Crystal & Space group & Method & Result \\
\hline
trigonal V$_{3}$TeCl$_{7}$ & P3m1 & r2SCAN+U+rVV10 & electrons per atom (filled shells, Cl 3p) 5.4; band centre from the valence band top (filled shells, Cl 3p) -3.31 eV \\
monoclinic KVTeO$_{5}$ & P2$_{1}$/c & r²SCAN & bulk over shear modulus 1.56; longitudinal sound speed 3.94 km/s; transverse sound speed 2.32 km/s; mean sound speed 2.57 km/s; Debye temperature 307 K; minimum lattice thermal conductivity 0.77 W/(m K) \\
trigonal EuZnAsH & P3m1 & r2SCAN shifted to the HSE06 gap & refractive index at 589 nm (across c) 3.90; refractive index at 589 nm (along c) 3.70 \\
monoclinic LiNiUSe$_{3}$ & P2$_{1}$/m & r²SCAN & mean Bader basin volume (Li) 3.8 Å³; mean Bader basin volume (Ni) 12.3 Å³; mean Bader basin volume (U) 20.7 Å³; mean Bader basin volume (Se) 30.4 Å³ \\
rhombohedral Si$_{19}$Te$_{8}$ & R3c & HSE06 & computed band gap 1.41 eV \\
tetragonal Ba$_{2}$CrHfO$_{6}$ & I4/mmm & r2SCAN+U shifted to the HSE06 gap & refractive index at long wavelengths 2.23; electronic permittivity 4.96; refractive index at 589 nm 2.37; birefringence at long wavelengths 0.154; birefringence at 589 nm 0.274; onset of direct absorption at 1 per μm 2.34 eV \\
monoclinic Rb$_{2}$NpPu$_{2}$S$_{6}$ & C2/m & r2SCAN+rVV10 & electron mass (along a) 4.1 m_e; electron mass (along b) 5.1 m_e \\
Nb5Ir4Au & P4/mmm & r²SCAN & resistivity times mean free path along worst axis 14.3 ×10⁻¹⁶ Ω m² \\
tetragonal MgGa$_{4}$ & I4/mmm & r²SCAN & interband ε2 (0.5 eV) 42; interband ε2 (0.75 eV) 56; interband ε2 (1 eV) 38; interband ε2 (1.25 eV) 23; interband ε2 (1.5 eV) 37; interband ε2 (2 eV) 49 \\
BaPdF4 & I4/mcm & r2SCAN shifted to the HSE06 gap & onset of direct absorption at 1 per μm 4.16 eV; computed onset above band gap 0.37 eV; onset of direct absorption at 10 per μm 7.23 eV; direct absorption at 589 nm 0.00 per μm; efficiency of an ideal solar cell 0.5 μm thick by direct absorption 0.0 % \\
monoclinic Sc$_{6}$SbAs$_{3}$S$_{2}$ & C2/m & r²SCAN & elastic constant (C44) 82.3 GPa; elastic constant (C55) 53.5 GPa; elastic constant (C66) 49.4 GPa; elastic constant (C15) 17.2 GPa; elastic constant (C25) -7.0 GPa; elastic constant (C35) -6.4 GPa \\
monoclinic PbP$_{2}$O$_{6}$ & P2$_{1}$/c & r²SCAN & formation energy -2.19 eV/atom \\
monoclinic Pb$_{6}$SeS$_{5}$ & C2/m & r2SCAN+rVV10 & nearest neighbours (Pb–S) 2.93 Å; nearest neighbours (Pb–Se) 3.03 Å \\
monoclinic K$_{2}$TlPbBr$_{6}$ & P2$_{1}$/c & r2SCAN+rVV10 & electrons per atom (filled shells, K 3p) 6.0; band centre from the Fermi level (filled shells, K 3p) -13.02 eV; electrons per atom (filled shells, Tl 6s) 1.6; band centre from the Fermi level (filled shells, Tl 6s) -4.59 eV; electrons per atom (filled shells, Tl 6p) 1.2; electrons per atom (filled shells, Pb 6s) 1.9 \\
Ba2CmReO6 & Fm-3m & HSE06 & computed least direct gap 1.34 eV \\
triclinic Sr$_{12}$Mn$_{6}$O$_{23}$ & P-1 & r2SCAN+U shifted to the HSE06 gap & computed onset above band gap 0.16 eV; onset of direct absorption at 10 per μm 2.84 eV; direct absorption at 589 nm 1.1 per μm; efficiency of an ideal solar cell 0.5 μm thick by direct absorption 17.8 % \\